| crystal | case | theory | computed smallest direct band-gap energy E_g,dir [eV] |
|---|---|---|---|
| trigonal magnesium antimonide | on the r2SCAN+rVV10 structure | r²SCANh | 2.18 |